Computed values

[r2SCAN+U] CoTiTa₂O₈ (Cmmm): density = 7.38 g/cm³, energy above competing phases = 34 meV/atom